Calculated properties

Task: estimate the r2SCAN+rVV10 result for rhenium (0001)/molybdenum monoboride (112).
Answer: work of separation 4.94 J/m², work of adhesion (at most twice the metal's surface energy) 4.94 J/m², contact angle 57 degrees and spacing 1.64 Å

Task: estimate the DFT-r2SCAN result for Y3Si5 on silicon (111), with interfacial Zr.
Answer: interface energy -0.28 J/m²

Q: What does r2SCAN+rVV10 with HSE06 band edges give for a vertical tungsten disulfide/ZnPS3 heterostructure of monolayers (remark: this method failed a lab check: barrier for holes)?
A: The hole barrier from the lower sheet into the upper is -0.937 eV.

Task: estimate the r2SCAN+rVV10 with HSE06 band edges result for the platinum (110)–1L-h-BN interface.
Answer: electron barrier 2.875 eV and hole barrier 2.745 eV

Task: estimate the r2SCAN with HSE06's opening result for amorphous SiO2/largely crystalline HfO2 with an oxide layer of 75% V and 25% La (remark: a learned potential made the glass).
Answer: theoretical slab gap 3.081 eV

Task: estimate the DFT-r2SCAN result for HfW2 on InAlAs2 (110).
Answer: interface energy 0.78 J/m²

Task: estimate the DFT-r2SCAN result for substitutional Se on the Si site at the C49-TiSi2(131)/Si(111) interface (0.65×10¹⁴ per cm²) (remark: a nearly equal site gives another shift; the reference site may not be converged; an idealized interface; this method failed its lab check).
Answer: segregation energy (from the interior of Si) -2.12 eV and segregation energy (from the interior of C49-TiSi2) -1.82 eV

Q: What does r2SCAN with HSE06 band edges give for iridium monosilicide on aluminum nitride (10-10) (remark: this method failed its lab check)?
A: The electron barrier is 2.38 eV and the hole barrier is 3.23 eV.

Q: What does DFT-r2SCAN give for the crystalline tungsten mononitride/a-ZrO2 interface (remark: a learned potential made the glass; this method failed its lab check)?
A: The effective work function is 3.942 eV.

Task: estimate the HSE06 with spin–orbit coupling result for AlAs0.1875P0.625Sb0.1875/InxGa1−xP (x = 0.4375) on a (001) Al0.75Ga0.25As substrate.
Answer: electron barrier from the first layer into the second 0.279 eV, hole barrier from the first layer into the second 0.003 eV, theoretical first layer's gap 1.647 eV and theoretical second layer's gap 1.930 eV

Task: estimate the r2SCAN+rVV10 result for an argon (100)/rhodium(III) oxide (100) stack.
Answer: work of separation 0.39 J/m², shortest distance across 2.63 Å and interface dipole -1.43 eV

Task: estimate the r2SCAN+rVV10 result for a tantalum (110)/boron (10-11) stack (remark: this method failed a lab check: work of separation).
Answer: work of separation 4.72 J/m²

Q: What does r2SCAN+rVV10 give for I-42d CuAlS2(101) on I4/mmm Ba4As2O(101)?
A: The work of separation is 1.36 J/m², the shortest distance across is 1.71 Å and the interface dipole is 2.43 eV.

Q: What does r2SCAN+rVV10 give for P-3m1 ZrSe2(0001) on P-3m1 ZrS2(0001)?
A: The work of separation is 0.33 J/m², the shortest distance across is 3.62 Å and the interface dipole is 0.05 eV.

Task: estimate the DFT-r2SCAN result for ScRh on germanium (111).
Answer: interface energy 0.49 J/m²

Task: estimate the r2SCAN+rVV10 result for I-42d AgInS2(110) on Fd-3m Ge(110).
Answer: work of separation 1.60 J/m², shortest distance across 2.31 Å and interface dipole 0.26 eV